Simulation summary

When NbP (I41md) (+1.5% biaxial strain in the (100) plane) is calculated with DFT-PBE, the E_strain is 6.732 meV per atom and the average of the two in-plane principal stresses (tension taken as positive) is 4.434 GPa.
When monoclinic Tl2SrPbI6 (C2/m, #12) (-4.5% biaxial strain in the (001) plane, other dimensions held) is calculated with DFT-PBEsol, the E_strain is 26.13 meV per atom and the average of the two in-plane principal stresses (tension taken as positive) is -2.566 GPa.
When orthorhombic Ti2N2O (Cmc2_1, #36) (+0.75% biaxial strain in the (010) plane) is calculated with SevenNet-l3i5 (machine-learned potential), the E_strain is 0.755 meV per atom and the average of the two in-plane principal stresses (tension taken as positive) is 0.994 GPa.
When GeSnO4 (P21/c) (-0.8% biaxial strain in the (001) plane) is calculated with rigid-ion Morse (force field), the E_strain is 2.042 meV per atom and the average of the two in-plane principal stresses (tension taken as positive) is -3.904 GPa.
When trigonal Ti3Nb3Al2C4 (P-3m1, #164) (+3% biaxial strain in the (0001) plane, other dimensions held) is calculated with MACE-MPA-0 (machine-learned potential), the E_strain is 33.36 meV per atom and the average of the two in-plane principal stresses (tension taken as positive) is 12.62 GPa.
When monoclinic Mo3Al8 (C2/m, #12) (-2% uniaxial strain along [010]) is calculated with SevenNet-0 (machine-learned potential) (remark: doubtful: it relaxed to a cell whose proportions differ from the given one's by over 8%), the E_strain is 0.574 meV per atom and the stress along the uniaxial loading direction (positive for tension) is -0.648 GPa.
We ran PET-OMAD-S+D3(BJ) (machine-learned potential) on tetragonal ordered Mg0.5Zn0.5O (P4/mmm, #123) (-2.4% uniaxial strain along [110]) and found that its E_strain is 4.183 meV per atom and its stress along the uniaxial loading direction (positive for tension) is -6.119 GPa.
We ran DFT-PBEsol on Bi4Si3O12 (I-43d) (+0.8% uniaxial strain along [001]) and found that its E_strain is 0.281 meV per atom and its stress along the uniaxial loading direction (positive for tension) is 1.057 GPa.
When tetragonal Pt2NiCu9 (P4/mmm, #123) (+1.2% shear strain between [001] and [100]) is calculated with DFT-PBEsol, the E_strain is 0.492 meV per atom.
When hexagonal ScTlS2 (P6_3/mmc, #194) (+3.6% shear strain between [0001] and [1-100]) is calculated with SevenNet-0 (machine-learned potential), the E_strain is 1.132 meV per atom and the shearing stress is 0.438 GPa.
We ran DFT (r2SCAN) on orthorhombic Sc3AlGaN5 (Imm2, #44) (+1.5% biaxial strain in the (010) plane) and found that its E_strain is 6.331 meV per atom and its average of the two in-plane principal stresses (tension taken as positive) is 6.271 GPa.
We ran Stillinger-Weber (force field) on 10H-ZnS (+1.6% biaxial strain in the (0001) plane, other dimensions held) and found that its E_strain is 4.928 meV per atom and its average of the two in-plane principal stresses (tension taken as positive) is 2.401 GPa.
When monoclinic In2GaAlN4 (Cm, #8) (-1% biaxial strain in the (001) plane) is calculated with SevenNet-l3i5 (machine-learned potential), the E_strain is 2.128 meV per atom and the average of the two in-plane principal stresses (tension taken as positive) is -2.548 GPa.
We ran GFN1-xTB (tight binding) on tetragonal ordered InP0.5As0.5 (P-4m2, #115) (+3% biaxial strain in the (001) plane, other dimensions held) and found that its E_strain is 18.29 meV per atom and its average of the two in-plane principal stresses (tension taken as positive) is 3.352 GPa.
We ran PET-OMat-S (machine-learned potential) on a sheet of HfTaSe4 (+2% biaxial strain in its plane) and found that its E_strain is 7.536 meV per atom and its mean in-plane 2D stress (positive = tensile) is 1.522 N/m.
When orthorhombic TaMo2ReS8 (Pmm2, #25) (-1.5% biaxial strain in the (010) plane) is calculated with r2SCAN+D3(BJ), the E_strain is 7.636 meV per atom and the average of the two in-plane principal stresses (tension taken as positive) is -4.519 GPa.
When orthorhombic TaNbAsP (Imm2, #44) (+0.8% biaxial strain in the (001) plane) is calculated with PET-OMAD-S (machine-learned potential), the E_strain is 1.823 meV per atom and the average of the two in-plane principal stresses (tension taken as positive) is 2.344 GPa.
We ran PET-OMat-S (machine-learned potential) on AgIn (P4/mmm) (+1% biaxial strain in the (100) plane, other dimensions held) and found that its E_strain is 1.443 meV per atom and its average of the two in-plane principal stresses (tension taken as positive) is 1.068 GPa.
We ran PBE+D3(BJ) on monoclinic Ti2Sn3S10 (C2/m, #12) (+2.25% uniaxial strain along [010]) and found that its E_strain is 3.877 meV per atom and its stress along the uniaxial loading direction (positive for tension) is 2.653 GPa.
When Ti2CoCu (P4/mmm) (+2% biaxial strain in the (100) plane, other dimensions held) is calculated with EAM (force field), the E_strain is 8.373 meV per atom and the average of the two in-plane principal stresses (tension taken as positive) is 4.437 GPa.
We ran DFT-PBEsol on Mg2Cd3Zn3O8 (P3m1) (+2.4% biaxial strain in the (11-20) plane, other dimensions held) and found that its E_strain is 11.88 meV per atom and its average of the two in-plane principal stresses (tension taken as positive) is 5.905 GPa.
When orthorhombic GaB3N2P2 (Imm2, #44) (+0.8% biaxial strain in the (010) plane) is calculated with PBE+D3(BJ), the E_strain is 1.672 meV per atom and the average of the two in-plane principal stresses (tension taken as positive) is 2.326 GPa.
We ran DFT-PBE on rhombohedral Tl3AsSe3 (R3m, #160) (+2% biaxial strain in the (10-10) plane) and found that its E_strain is 0.876 meV per atom and its average of the two in-plane principal stresses (tension taken as positive) is 0.219 GPa.
When high-temperature clinoenstatite (MgSiO3) (C2/c, #15) (-0.5% uniaxial strain along [100]) is calculated with DFT-PBE, the E_strain is 0.134 meV per atom and the stress along the uniaxial loading direction (positive for tension) is -0.646 GPa.
We ran DFT-PBEsol on monoclinic IrRh2Al3 (C2/m, #12) (-3.6% biaxial strain in the (001) plane, other dimensions held) (remark: doubtful) and found that its E_strain is 64.61 meV per atom.
We ran PET-OMat-S (machine-learned potential) on monoclinic AlB3N3P (Cm, #8) (-1% uniaxial strain along [001]) and found that its E_strain is 0.859 meV per atom and its stress along the uniaxial loading direction (positive for tension) is -3.263 GPa.
When α-PbO2-type SnO2 (Pbcn, #60) (-2.25% uniaxial strain along [100], other dimensions held) is calculated with PET-OMat-S (machine-learned potential), the E_strain is 4.686 meV per atom and the stress along the uniaxial loading direction (positive for tension) is -5.452 GPa.
We ran PBE+D3(BJ) on Mo2Se3Te (P3m1) (-2.25% biaxial strain in the (0001) plane) and found that its E_strain is 14.42 meV per atom and its average of the two in-plane principal stresses (tension taken as positive) is -5.011 GPa.
When monoclinic Sr2HfZrN4 (C2/m, #12) (+4.5% uniaxial strain along [100], other dimensions held) is calculated with DFT-PBEsol, the E_strain is 29.18 meV per atom and the stress along the uniaxial loading direction (positive for tension) is 14.44 GPa.
We ran DFT-PBE on orthorhombic TaVN2 (Imm2, #44) (-4.5% uniaxial strain along [010], other dimensions held) and found that its E_strain is 57.10 meV per atom and its stress along the uniaxial loading direction (positive for tension) is -42.55 GPa.
When monoclinic ordered Sn0.2Si0.8 (Cm, #8) (+1.2% biaxial strain in the (001) plane) is calculated with DFT-PBEsol, the E_strain is 3.331 meV per atom and the average of the two in-plane principal stresses (tension taken as positive) is 1.964 GPa.
We ran SevenNet-l3i5 (machine-learned potential) on orthorhombic Li2CoCl4 (Cmmm, #65) (+0.5% uniaxial strain along [010]) and found that its E_strain is 0.038 meV per atom and its stress along the uniaxial loading direction (positive for tension) is 0.127 GPa.